DFT results

Compound & Space group & System & Functional & Remark & Vacuum work function [eV] & measured \\
\hline
Ti/Cu(100) surface alloy with 0.25 ML Ti in the top layer & - & - & r2SCAN+rVV10 & the added element's arrangement is assumed & 4.0 & - \\
single-crystal molybdenum with (100) surface orientation & - & - & RPBE & - & 3.8 & - \\
Rh2Si & Pnma & (110) surface, outer planes as cut: Rh/Rh/Si/Si at depths of 0.0/0.4/0.6/0.8 Å, axes: 5.5 × 3.9 × 7.4 Å & r2SCAN+rVV10//rev-vdW-DF2 & not checked against measurements & 4.7 & - \\
vanadium disilicide(10-11) surface & P6222 & outer planes as cut: Si/Si2/Si/VSi at depths of 0.0/0.6/1.2/1.7 Å & rev-vdW-DF2 & not checked against measurements & 5.1 & VSi2 (P6222): work function 3.2 eV (298 K) \\
platinum dialuminide(331) surface & Fm-3m & outer planes as cut: Al/Pt/Al/Al at depths of 0.0/0.3/0.7/1.4 Å & RPBE//rev-vdW-DF2 & not checked against measurements & 4.3 & - \\
titanium monosilicide(100) surface & Pnma & outer planes as cut: Ti/Si/Si/Ti at depths of 0.0/0.9/1.4/2.3 Å, axes: 6.5 × 3.6 × 5.0 Å & rev-vdW-DF2 & not checked against measurements & 3.3 & - \\
niobium trialuminide(103) surface & I4/mmm & outer planes as cut: Al/Al/Nb/Al at depths of 0.0/0.6/1.2/1.7 Å, axes: 3.8 × 3.8 × 8.6 Å & r2SCAN+rVV10//rev-vdW-DF2 & not checked against measurements & 4.5 & - \\
vanadium trialuminide(103) surface & I4/mmm & outer planes as cut: Al/Al/V/Al at depths of 0.0/0.6/1.1/1.7 Å, axes: 3.8 × 3.8 × 8.3 Å & rev-vdW-DF2 & not checked against measurements & 4.5 & - \\
scandium trialuminide(210) surface & Pm-3m & outer planes as cut: Al2/AlSc/Al2/AlSc at depths of 0.0/0.9/1.8/2.7 Å & RPBE//rev-vdW-DF2 & not checked against measurements & 4.4 & - \\
nickel monoaluminide & Pm-3m & (4 3 -1)-oriented surface, unreconstructed, vicinal to (110) & PBEsol & not checked against measurements & 4.7 & - \\
copper dialuminide(211) surface & I4/mcm & outer planes as cut: Cu/Cu/Al/Al at depths of 0.0/1.2/1.4/1.7 Å, axes: 6.0 × 6.0 × 4.9 Å & r2SCAN+rVV10//rev-vdW-DF2 & not checked against measurements & 4.1 & - \\
Ru(0001) with Zn in a quarter of its top layer & - & - & RPBE & the added element's arrangement is assumed & 4.7 & - \\
NiSi & Pnma & (201) surface, outer planes as cut: Ni/Si/Si/Ni at depths of 0.0/0.4/0.6/1.0 Å, axes: 5.2 × 3.4 × 5.6 Å & rev-vdW-DF2 & not checked against measurements & 4.9 & NiSi (Pnma): work function 4.82 eV \\
Al/Rh(111) surface alloy with 0.25 ML Al in the top layer & - & - & RPBE & the added element's arrangement is assumed & 4.8 & - \\
ScSi & Cmcm & (001) surface, axes: 4.0 × 9.9 × 3.7 Å & optB88-vdW//rev-vdW-DF2 & not checked against measurements & 3.9 & - \\
Ir(111) with a 0.25 ML sulfur adlayer & - & - & PBEsol & the added element's arrangement is assumed & 5.1 & - \\
single-crystal palladium with (100) surface orientation & - & - & r2SCAN+rVV10 & the slab's magnetism may be an artefact & 5.1 & - \\
ruthenium monosilicide(210) surface & Pm-3m & outer planes as cut: Si/Ru/Si/Ru at depths of 0.0/0.7/1.3/2.0 Å & r2SCAN+rVV10//rev-vdW-DF2 & not checked against measurements & 4.7 & - \\
Si-terminated bare CoSi2(111) surface (outermost trilayer Si-Co-Si) & - & - & RPBE on r2SCAN+rVV10 geometries & - & 5.1 & - \\
tungsten disilicide(530) surface & - & C11b structure, unreconstructed, vicinal to (110) & LDA on rescaled PBEsol geometries & not checked against measurements & 4.8 & - \\
tantalum(110) surface & Im-3m & unreconstructed & RPBE on rescaled PBEsol geometries & not checked against measurements & 4.6 & work function 4.8 eV (bcc, single crystal, (110) face, thermionic emission) \\
tantalum trialuminide(211) surface & I4/mmm & outer planes as cut: Ta/Al/Al/Al at depths of 0.0/0.4/0.8/1.3 Å, axes: 3.8 × 3.8 × 8.6 Å & r2SCAN+rVV10//rev-vdW-DF2 & not checked against measurements & 3.9 & Al3Ta (phase not stated): work function 3 eV (1500 K, approximate) \\
titanium nitride & Fm-3m & (5 -1 1)-oriented surface, unreconstructed, vicinal to (100), lowest-energy edge termination in PBEsol at midway chemical potentials, whose least coordinated atom is N with 3 neighbours, with 0.5 more N atoms per period than the crystal and its terraces would have & LDA on rescaled PBEsol geometries & not checked against measurements & 4.3 & - \\
Al1 Pd1(210) surface & P213 & outer planes as cut: AlPd/Pd/Al/Al at depths of 0.0/0.2/0.3/0.4 Å & rev-vdW-DF2 & not checked against measurements & 4.9 & - \\